First-principles data

F-43m InAs with [Si_As] = 1.1×10²¹ cm⁻³ (6.25% of As sites), periodic array of neutral dopants, at the undoped r2SCAN+rVV10 lattice, no spin-orbit coupling / LAK on r2SCAN geometries (remark: not checked against measurements) / shift of the valence band maximum on doping, referenced to the host atomic cores 0.165 eV / spectral weight retained by the valence band edge 94 % / atom-projected weight of Si at the valence band edge E_V 6.7 % / ΔE_CBM (doped minus undoped, host cores aligned) 0.186 eV / CBM spectral weight 98 % / proportion of the CBM wavefunction residing on Si 2.4 %
4H-silicon carbide in #186, N_C–N_C complex, 4H polytype, charge 0, Cs symmetry, local vibrational mode: the 2nd highest of 2, in a phonon gap / DFT (r2SCAN) (remark: its lab check passed, but had no case like this) / mode frequency (harmonic) 667 cm-1 / harmonic wavenumber ν̃ with both of the defect's nitrogen-14 atoms replaced by nitrogen-15 654 cm-1 / harmonic frequency with one ²⁸Si atom 1.86 Å from the defect's N replaced by ³⁰Si 665 cm-1
S at a (112̄1)[11̄00] STGB in hcp Ru, substituting for Ru, 2.39 solute atoms per nm² / PBEsol + Landauer transport (remark: the same calculation in r2SCAN missed its lab check on pure metals' clean boundaries; may not be converged) / excess specific resistance relative to the clean boundary 0.233 fΩ m² / specific resistance 0.630 fΩ m² / mean probability of electron backscattering at the interface 49.6 % / area-normalised Landauer conductance, G/A 0.7867 ×10¹⁵ S/m²
the gas-phase oxidative addition RhCl(PF3) + N2H4 → Rh(NH2)2Cl(PF3) / transition-state theory with Eckart tunneling on ωB97M-V//ωB97X-D3(BJ) (remark: this method missed its lab check on rates; needs a change of spin, so may be far slower; may be far slower at low pressure; a path in another spin may be far faster) / log10 of the reactive fraction of collisions (spin-triplet route, 100 °C, infinite-pressure limit) -13.6 / log10 of the reactive fraction of collisions (spin-triplet route, 200 °C, infinite-pressure limit) -11.8 / log10 of the reactive fraction of collisions (spin-triplet route, 300 °C, infinite-pressure limit) -10.6 / log10 of the reactive fraction of collisions (spin-triplet route, 400 °C, infinite-pressure limit) -9.7
a 3-layer stack of InSe in AbbA BaaB AbbA stacking, sites lettered from the bottom, anions in capitals / rev-vdW-DF2 (remark: not checked against measurements) / interlayer distance between the facing atomic planes of layers 1 and 2 from the bottom 3.073 Å / interlayer distance between the facing atomic planes of layers 2 and 3 from the bottom 3.073 Å
aqueous cleavage of the Si-O bond of Si(OH)2-O in the ring Si(OH)2O(Si(OH)2O) (a cluster model of strained SiO2) by HF, 3 further explicit waters, etchant at 1 mol/L, associative path / ωB97M-V/SMD//B3LYP-D4 (remark: this method missed its lab check) / Δ‡G at 25 °C (greatest increase from the reactants or any preceding local minimum) 25.2 kJ/mol / lg(k/s⁻¹) per bond from Eyring theory at 25 °C and c(etchant) = 1 mol/L 8.4 / base-10 logarithm of the second-order rate constant per bond in L/(mol·s) from the Eyring equation at 25 °C and infinite dilution 8.4
free-standing (110) slab of monoclinic (P21/c) HfO₂ with 8 cation layers, in-plane lattice relaxed, with areas as cut, bare / r2SCAN+rVV10 (remark: not checked against measurements; the k-mesh can miss a band edge) / ionisation energy (mean of both faces) 6.17 eV / mean electron affinity of the two faces 1.77 eV / computed E_gap (counting any surface states) 4.41 eV
N(CH₃)₄⁺-assisted Si–Ge cleavage by aqueous OH⁻ in the Si(GeH₃)(OH)₂-GeH₃ model of SiGe, 3 further explicit waters, etchant at 1 mol/L, its parts already together, associative path / PBE0-D3(BJ)/SMD//B3LYP-D4 (remark: this method missed its lab check; the change with temperature is unreliable; ωB97M-V's barriers for Ge and SiGe are far above those from measured etch rates) / common logarithm of the transition-state theory (TST) rate per bond per second with 1 molar pre-associated etchant at 80 °C 4.1
alpha-gallium nitride, point defect Vac_Ga, net spin 2 μB at charge -1 and 1 μB at charge -2 / DD-r2SCAN / transition level ε(2-/-) measured from the VBM 2.12 eV / transition level ε(2-/-) measured down from the CBM 1.57 eV
TaNi2Te3 in P21/m, r2SCAN structure, axes b < a < c / LAK (remark: without dispersion, so weakly bound layers or chains may lie too far apart) / mean Fermi velocity v_F 3.39 ×10⁵ m/s
N on O's site in amorphous In-Zn oxide (In:Zn = 1:3), at an O site originally bonded to Zn at 1.96 Å, Zn at 1.96 Å, Zn at 1.99 Å, In at 2.18 Å / DFT (r2SCAN) (remark: a learned potential made the glass; not checked against measurements, and a related check on crystals missed; one site in one model; may include the glass's own relaxation; in a larger cell the conduction band may take its electrons) / transition level ε(-/+) measured from the VBM 0.42 eV
amorphous InGaZnO₄ (a-InGaZnO₄), Zn atom (bonded to 5 O; to 4 O without the defect; 2.54 Å from the defect) at interstitial H (charge +1; as a hydroxyl; nearest metals Zn at 2.3 Å, Zn at 2.3 Å, Zn at 2.5 Å, In at 2.6 Å and Ga at 2.9 Å) / HSE06 on r2SCAN geometries (remark: such values missed their lab check; a learned potential made the glass) / ⁶⁷Zn quadrupole coupling constant (C_Q) 24.1 MHz
a-In-Zn-O (cation ratio In:Zn = 2:1), O atom (neighbours In at 2.16 Å (which has 4 O), In at 2.23 Å (6 O), In at 2.32 Å (6 O), In at 2.34 Å (6 O); 4.51 Å from the defect) at an O vacancy holding one H (charge 0; as H on metal; the missing O was bonded to 4 In; nearest metals In at 2.0 Å, In at 2.2 Å, In at 2.2 Å, In at 2.7 Å and Zn at 3.6 Å) / DFT (r2SCAN) (remark: not checked against measurements; a learned potential made the glass; it may ionize in a larger cell; this form is never the stable one in HSE06) / oxygen-17 isotropic hyperfine coupling (HFC) -57.5 MHz / ¹⁷O hyperfine tensor eigenvalue closest to zero -44.5 MHz / principal ¹⁷O HFCC (middle in magnitude) -44.8 MHz / ¹⁷O HFC tensor principal value of greatest magnitude -83.3 MHz
interstitial F in amorphous In-Ga-Zn-O with an In:Ga:Zn atomic ratio of 2:2:1, at a site where it rests at charge -1 as a fluoride ion, with F bonded to Ga at 2.15 Å, Ga at 2.25 Å, In at 2.27 Å, Fermi level at the conduction band minimum, against ½F2 / HISS (remark: a learned potential made the glass; not checked against measurements; one site in one model) / charged-state formation energy (q = -1) -3.39 eV
wurtzite aluminum nitride in #186, point defect Ce_Al, charge +1 / DFT (PBEsol) / on-site force constant of Ce along the softest direction 18.8 eV/Å² / middle eigenvalue of the on-site force-constant matrix of Ce 20.8 eV/Å² / on-site force constant of Ce along the stiffest direction 20.8 eV/Å²
Mg-substituted wurtzite ZnO (8.33% cation-site substitution), stress-free, one quasi-random Zn44Mg4O48 cell / HSE06 on r2SCAN+rVV10 geometries (remark: this method missed its lab check) / computed E_gap (counting any defect levels) 2.76 eV